DFT results

Pd5AlI2 [I4/mmm] (r2SCAN structure) was studied in LAK + Boltzmann transport with a constant relaxation time (remark: the same calculation in r2SCAN missed its lab check on Hall coefficients for a constant mean free path; without dispersion, so weakly bound layers or chains may lie too far apart; so anisotropic that a polycrystal's value can lie far from the mean), where its normal Hall coefficient at 295 K (low field along a, negative for n-type conduction) equals 2.40 ×10⁻¹⁰ m³/C, its ordinary weak-field Hall coefficient at 295 K with the field along the c axis (negative for electron-like carriers) equals -2.90 ×10⁻¹⁰ m³/C and its low-field ordinary Hall constant at 295 K, averaged over field directions (positive if hole-like) equals 0.630 ×10⁻¹⁰ m³/C.
Within r²SCAN, interstitial H in amorphous InGaZnO4 (cooled at 270 K/ps) (168-atom sample no. 5, Fermi level at the conduction band minimum, against ½H2) (remark: a learned potential made the glass; the activation energy is too high, to judge by measurements) is found to have a formation plus migration energy for long-range diffusion, from the lowest-energy site, charge state +1 of -0.13 eV.
An O atom (bonded to 4 In; 2.69 Å from the defect) at interstitial H (charge +1; as a hydroxyl; nearest metals In at 2.5 Å, In at 2.7 Å, In at 2.7 Å, In at 2.9 Å and In at 3.2 Å) in a-In-Ga-O (cation ratio In:Ga = 3:1) was studied in LAK on r2SCAN geometries (remark: such values missed their lab check; a learned potential made the glass), where its NQCC C_Q for ¹⁷O equals -2.29 MHz.
The point defect Co_Ti in C54-titanium disilicide was studied in r²SCAN (remark: not checked against measurements), where its lowest principal elastic dipole moment (positive sign: defect expands the lattice) equals -9.1 eV, its intermediate principal elastic dipole component (sign convention: positive = expansive) equals -7.4 eV and its elastic dipole tensor, max. principal value (> 0 for expansion) equals -5.1 eV.
A C atom (in C3H5O2; bonded to 2 H and 2 C) of reacted EtCOOH (split into C3H5O2 (on Al) and H (on O)) on clean α-Al2O3(0001) (at a coverage of 0.73/nm²) was studied in r2SCAN on r2SCAN+rVV10 geometries (remark: other products may be lower), where its ground-state partial charge on C from Bader analysis equals 0.01 e, its C Bader charge (core-hole state, incl. hole charge) equals -1.07 e and its Bader electrons gained by the adsorbate upon core-hole creation (overestimates the charge transfer) equals 0.07.
Within a collision-limit estimate on r2SCAN-D4//PBE0-D3(BJ), the gas-phase reaction Hf(NMe2)2(OiPr)2 → Hf(NMe2)(OiPr)2 + NMe2 (remark: not checked against measurements) is found to have a log10 of the upper limit to the high-pressure-limit rate constant (s⁻¹) at 200 °C of -19.3, a log10 of the upper limit to the high-pressure-limit rate constant (s⁻¹) at 300 °C of -12.5 and a log10 of the upper limit to the high-pressure-limit rate constant (s⁻¹) at 400 °C of -7.8.
Within scalar-relativistic r2SCAN, a neutral Zn atom interacting with a neutral Sr atom in vacuum (lowest electronic state identified) is found to have an energy of the HOMO with the atoms 2 Å apart of -3.21 eV, an energy of the HOMO with the atoms 2.2 Å apart of -3.15 eV, an energy of the HOMO with the atoms 2.4 Å apart of -2.93 eV, an energy of the HOMO with the atoms 2.6 Å apart of -2.74 eV, an energy of the HOMO with the atoms 2.8 Å apart of -3.22 eV and an energy of the HOMO with the atoms 3 Å apart of -3.28 eV.
Within rev-vdW-DF2, SiHI3 adsorbed on Si-terminated TaSi2(10-12) (remark: this method missed its lab check) is found to have an adsorption energy E_ads (negative = bound) of -0.68 eV and a formation energy relative to HI(g), SiH4(g) and H2(g) of -2.70 eV.
Within CCSD(T)//ωB97X-D3(BJ), gas-phase negative ion formation via e⁻ + RuH2(CO)3 → RuH(CO)3 + H⁻ (remark: not checked against measurements) is found to have a 0 K thermochemical threshold energy of 2.29 eV.
Within GGA-PBEsol, B diffusion along the Σ3 (112)[1-10] symmetric tilt grain boundary in bcc Mo (remark: the same calculation in r2SCAN missed its lab check) is found to have a diffusion activation energy along [1-10], including any defect formation of 1.80 eV, a diffusion activation energy along [11-1], including any defect formation of 1.81 eV, a change in diffusion activation energy from bulk to boundary (direction of lowest activation energy) of 0.57 eV and an activation energy of the triple product sδD_gb minus that of bulk diffusion (easiest direction) of -0.73 eV.
Within RPBE, NiAs-type CuSn [P63/mmc] (remark: not checked against measurements) is found to have a ρ₀λ product along a (constant mean free path approximation) of 8.79 ×10⁻¹⁶ Ω m², a product of bulk resistivity and electron mean free path for current along c, with constant mean free path of 10.5 ×10⁻¹⁶ Ω m² and a ρλ averaged over directions at constant λ of 9.28 ×10⁻¹⁶ Ω m².
Within r2SCAN+rVV10, rutile-structured TiO2 with 1 aluminum substituted for titanium and 1 interstitially incorporated hydrogen per 8 formula units (lowest-energy config. found, (110) film, ε_biaxial = -2%, SG P1) (remark: not checked against measurements) is found to have a mean Al–X distance (X = bonded atom) of 1.895 Å, a shortest Al bond length of 1.875 Å, an effective coordination number (ECoN) of Al of 6, a maximum displacement of aluminum atoms from their ideal sites of 0.01 Å, a mean Ti–X distance (X = bonded atom) of 1.922 Å and a shortest Ti bond length of 1.795 Å.
Within rev-vdW-DF2//r2SCAN+rVV10, HCl adsorbed on aminated monoclinic HfO2(001), with 3.8 bridging NH2 and 3.8 bridging OH per nm² (coverage 0.95 per nm², intact) (remark: not checked against measurements; the surface is metastable, as it has a lower form; at best metastable, as a reacted form is lower in r2SCAN+rVV10) is found to have an adsorption energy (negative if bound) of -0.30 eV.
The reaction Ru(dmbd)(CO)3 → Ru(dmbd)(CO)3* (between the inhibitors; Ru(dmbd)(CO)3 = tricarbonyl(2,3-dimethylbutadiene)ruthenium) at a full inhibitor layer of acetylacetone (enol) (bound by Hacac → C5H7O2* + ½ H2; 2.5 per nm²), less one molecule per cell, on bare Ru(0001) (1.57 nm² cell) was studied in optB88-vdW//r2SCAN+rVV10 (remark: not checked against measurements; other bonds change too), where its reaction energy to the adsorbed products, relative to the separated reactants equals -2.63 eV.
Within LAK on r2SCAN+rVV10 geometries, substitutionally doped 2H-MoSe2 (P63/mmc, P on Se, site fraction 6.25%, N_P = 2.0×10²¹ cm⁻³) (neutral dopants periodically arranged in the layered bulk, cell fixed to the undoped r2SCAN+rVV10 one, spin-orbit interaction omitted) (remark: not checked against measurements) is found to have a ΔEV on doping (host-core aligned) of 0.388 eV, a Bloch spectral weight of the VB edge of 71 %, a P character at the top of the valence band of 14 %, a CBM shift upon doping, with host-core alignment of 0.071 eV, a fraction of spectral weight preserved at the conduction band edge of 94 % and a CBM weight on P of 0.6 %.
Within r²SCAN, an O atom (bonded to 3 In and 1 Ga; 2.88 Å from the defect) at an O vacancy (charge 0; the missing O was bonded to 3 In and 1 Zn; nearest metals In at 1.8 Å, In at 2.0 Å, Zn at 2.1 Å, In at 2.6 Å and Ga at 3.3 Å) in amorphous In-Ga-Zn oxide (In:Ga:Zn = 2:1:1) (remark: not checked against measurements; a learned potential made the glass; with the core hole its sign may differ) is found to have an O 1s BE shift (initial state only) vs. mean O BE of the defect-free film of 0.21 eV and an O 1s binding energy shift in the initial-state approximation, relative to the same atom without the defect of 0.08 eV.
Within r2SCAN-D4/SMD//B3LYP-D4, the aqueous cleavage of the Si-N bond of SiF3-NHSiH3 (a cluster model of silicon nitride) by water (helped by H3PO4) (3 further explicit waters, etchant at 1 mol/L, associative path) (remark: this method missed its lab check; ωB97M-V's Si-N barriers are far below those from measured etch rates) is found to have a largest free energy barrier at 25 °C measured from the reactants or any preceding minimum of 40.6 kJ mol⁻¹ and a log10 of the per-bond transition state theory rate in s⁻¹ at 25 °C in 1 M etchant of 5.7.
Within ωB97M-V//ωB97X-D3(BJ), the gas-phase electron-impact dissociative ionization SeHBr + e⁻ → H⁺ + SeBr + 2e⁻ (remark: not checked against measurements) is found to have a 0 K thermochemical threshold energy of 16.40 eV.
The (Mg_Ga + F_i) complex in gallium mononitride (GaN) (most stable configuration of each charge state) was studied in r²SCAN (remark: not checked against measurements), where its ε(-/2-) − Ev equals 0.87 eV, its dε(-1/-2)/dP, referenced to the VBM equals -4 meV/GPa and its d(EC − ET)/dp, -1/-2 level equals 39 meV/GPa.
a single Ag adatom on Ta(110) was studied in r2SCAN+rVV10, where its nearest-neighbour distance to Ta at the preferred adsorption site equals 2.75 Å, its adatom height at the lowest-energy site, relative to the outermost atom of the clean surface equals 2.14 Å, its QTAIM (Bader) charge at the minimum-energy site equals -0.42 e and its adatom local spin magnetic moment, magnitude, by Hirshfeld analysis at the energetically most favourable site equals 0.00 Bohr magnetons.
La3RuI3 [P21/m] (r2SCAN structure, axes b < a < c) was studied in r2SCAN + Boltzmann transport with a constant mean free path (remark: this method missed its lab check; without dispersion, so weakly bound layers or chains may lie too far apart; its Fermi surface is small, so slight doping could change this greatly; it has a gap, or nearly one, in some functional, so may be no metal; so anisotropic that a polycrystal's value can lie far from the mean), where its low-field ordinary Hall constant at 295 K, averaged over field directions (positive if hole-like) equals 427 ×10⁻¹⁰ m³/C.
The point defect Na_i in α-quartz silicon(IV) oxide was studied in HSE (remark: a lower state may be missing; this method missed its lab check on levels), where its zero-phonon line for hole capture in charge state 0 equals 7.63 eV, its reorganization energy for hole capture by the q = 0 defect equals 2.97 eV, its average phonon energy ⟨ħω⟩ for hole trapping at a defect of charge 0 equals 68 meV, its Huang–Rhys factor (lower bound) for hole capture in the 0 charge state equals 43.8, its classical activation energy for non-radiative capture of a hole by the defect with charge 0 equals 1.83 eV and its emission peak energy for radiative hole capture in charge state 0 equals 4.67 eV.
the gas-phase dissociative electron attachment e⁻ + CuO → Cu + O⁻ was studied in ωB97M-V//ωB97X-D3(BJ) (remark: not checked against measurements), where its 0 K thermochemical threshold energy equals 1.38 eV.
Within r²SCAN, an O atom (bonded to 3 In; to 2 In and 1 Zn without the defect; 3.53 Å from the defect) at an O vacancy (charge +2; the missing O was bonded to 1 In and 3 Zn; nearest metals Zn at 1.8 Å, Zn at 2.7 Å, In at 3.1 Å, Zn at 3.5 Å and Ga at 3.6 Å) in amorphous In-Ga-Zn oxide (In:Ga:Zn = 2:1:2) (remark: not checked against measurements; a learned potential made the glass; includes a lasting rearrangement of the glass; without the cell's charged background, about 0.2 eV higher per unit of positive charge; with the core hole its sign may differ) is found to have an O 1s BE shift (initial state only) vs. mean O BE of the defect-free film of -0.43 eV and an O 1s binding energy shift in the initial-state approximation, relative to the same atom without the defect of 0.07 eV.